Simulation summary

tavorite-type LiCr(PO4)F
functional: r2SCAN+U
average volume per atom: 10.6 A^3/atom